Relaxed structures from a DFT study of W on Ga's site in InGaZnO4 (P2/m); Ga and Zn ordered in rows

They can include metastable forms, forms that only their symmetry keeps from distorting, and reference structures, such as a clean host or a free molecule. Many lattices were held, and may come from another functional. Learned potentials proposed many of the starting structures, and made any amorphous part.

A supercell with the defect (23 Ga, 24 In, 96 O, 1 W and 24 Zn atoms, charge +1, net moment 2 μB), relaxed in HSE06:
168
Lattice="-6.6269 -7.6318 8.5523 -6.6422 7.5823 -8.6074 -3.3892 -9.5682 -8.6349" pbc="T T T"
O -9.976 -1.929 -14.94
Ga -8.369 -2.855 -14.715
O -13.348 -5.802 -12.83
O -8.361 -2.919 -12.787
O -10.007 -0.063 -12.798
O -9.998 -5.771 -12.683
O -6.737 -5.794 -12.736
O -11.651 -2.92 -12.689
O -8.314 2.809 -12.665
In -11.684 -4.837 -11.692
In -10.015 -1.964 -11.675
In -6.693 -1.956 -11.655
In -8.339 0.895 -11.665
In -8.38 -4.819 -11.623
O -11.708 -6.758 -10.699
O -6.72 -3.87 -10.654
O -8.369 -1.02 -10.666
O -10.025 -3.869 -10.552
O -8.377 -6.74 -10.544
Zn -11.682 -6.747 -8.715
Zn -5.04 -6.721 -8.667
Zn -6.689 -3.859 -8.668
Zn -8.336 -1 -8.686
Ga -6.723 -9.597 -8.607
Ga -8.376 -6.742 -8.605
Ga -10.025 -3.878 -8.612
Ga -5.023 -1.001 -8.597
Ga -6.668 1.858 -8.602
O -13.398 -7.746 -8.451
O -6.76 -7.714 -8.426
O -8.411 -4.853 -8.42
O -10.056 -1.992 -8.412
O -6.699 3.742 -8.371
O -9.978 -7.667 -8.318
O -11.622 -4.81 -8.321
O -4.979 -4.779 -8.302
O -6.627 -1.915 -8.296
O -8.268 0.94 -8.292
O -13.377 -9.627 -6.479
O -6.746 -9.602 -6.464
O -15.025 -6.772 -6.489
O -8.389 -6.752 -6.47
O -10.042 -3.894 -6.464
O -11.692 -1.035 -6.466
O -9.952 -9.553 -6.365
O -11.605 -6.705 -6.368
O -13.253 -3.851 -6.369
O -3.401 -3.871 -6.437
O -5.043 -1.027 -6.436
O -6.692 1.843 -6.425
O -8.357 4.702 -6.431
O -4.971 -6.671 -6.347
O -6.612 -3.821 -6.347
O -8.259 -0.959 -6.341
O -9.911 1.892 -6.346
O -4.958 4.801 -6.264
Ga -8.341 -10.523 -6.159
Ga -9.991 -7.668 -6.169
Ga -11.642 -4.822 -6.183
Zn -11.661 -10.485 -6.078
Zn -5.043 -10.513 -6.063
Zn -13.321 -7.68 -6.098
Zn -6.682 -7.665 -6.07
Ga -3.359 -7.63 -6.129
Zn -8.331 -4.812 -6.098
Ga -5 -4.791 -6.141
Zn -9.98 -1.951 -6.101
Ga -6.651 -1.94 -6.15
Ga -8.3 0.919 -6.145
Zn -3.342 -1.944 -6.033
Zn -5.032 0.877 -6.019
Zn -6.697 3.764 -6.021
O -8.352 -10.529 -4.22
O -9.999 -7.679 -4.229
O -11.651 -4.828 -4.24
O -5.003 -4.801 -4.201
O -13.291 -1.97 -4.224
O -6.652 -1.94 -4.209
O -8.307 0.924 -4.202
O -10.011 -13.378 -4.108
O -11.649 -10.54 -4.103
O -13.295 -7.678 -4.112
O -6.65 -7.65 -4.089
O -8.298 -4.802 -4.114
O -9.954 -1.932 -4.115
O -11.6 0.92 -4.089
O -3.315 -1.919 -4.05
O -4.961 0.939 -4.045
In -9.982 -3.862 -3.16
In -11.662 -12.442 -3.06
In -8.353 -12.433 -3.101
In -9.999 -9.578 -3.099
In -6.685 -9.566 -3.085
In -11.65 -6.728 -3.12
In -8.328 -6.715 -3.112
In -5.013 -6.7 -3.071
In -13.296 -3.876 -3.12
In -6.652 -3.852 -3.119
In -3.341 -3.837 -3.055
In -11.625 -1.003 -3.112
In -8.309 -0.982 -3.121
In -4.993 -0.988 -3.055
In -9.959 1.863 -3.073
In -6.643 1.874 -3.052
In -1.669 -0.978 -3.034
In -3.326 1.864 -2.986
O -11.69 -14.371 -2.103
O -6.714 -11.484 -2.093
O -8.359 -8.621 -2.094
O -10.003 -5.763 -2.123
O -3.372 -5.752 -2.06
O -11.637 -2.931 -2.122
O -5.03 -2.908 -2.067
O -6.677 -0.055 -2.069
O -8.355 -14.339 -1.987
O -9.997 -11.479 -1.978
O -11.647 -8.621 -1.984
O -5.02 -8.6 -1.954
O -13.287 -5.772 -1.983
O -6.676 -5.742 -1.962
O -8.313 -2.898 -2.015
O -9.958 -0.057 -1.964
O -1.665 -2.881 -1.924
O -3.326 -0.037 -1.916
Zn -9.971 -5.784 -0.173
Zn -11.642 -2.892 -0.172
Zn -6.686 -11.471 -0.11
Zn -8.328 -8.617 -0.111
Zn -3.343 -5.734 -0.077
Ga -8.291 -2.884 -0.133
Zn -4.986 -2.882 -0.086
Zn -6.638 -0.029 -0.087
Ga -8.364 -14.346 -0.044
Ga -10.005 -11.488 -0.034
Ga -5.03 -8.605 -0.016
Ga -6.679 -5.753 -0.028
Ga -1.682 -2.875 0.012
Ga -9.972 -0.054 -0.029
O -8.397 -12.466 0.159
O -10.041 -9.604 0.159
O -11.677 -6.742 0.178
O -5.069 -6.719 0.187
O -6.722 -3.866 0.205
O -8.359 -1.035 0.201
O -1.716 -0.996 0.22
O -9.958 -15.271 0.256
O -6.625 -9.534 0.28
O -8.281 -6.67 0.305
O -9.892 -3.811 0.286
O -3.282 -3.796 0.311
O -11.564 -0.985 0.307
O -4.938 -0.95 0.315
O -8.249 -8.595 2.244
O -6.692 -5.766 2.155
O -8.33 -2.905 2.177
O -9.89 -5.766 2.292
O -4.914 -2.838 2.269
Ga -6.634 -9.56 2.442
W -9.945 -3.841 2.421
Zn -8.324 -12.421 2.509
Ga -8.246 -6.741 2.474
Zn -4.976 -6.687 2.534
Ga -3.305 -3.812 2.474
Zn -6.578 -3.85 2.553
O -8.295 -6.703 4.402
In -6.63 -5.735 5.53
O -6.648 -7.662 6.519
Zn -6.631 -7.635 8.501
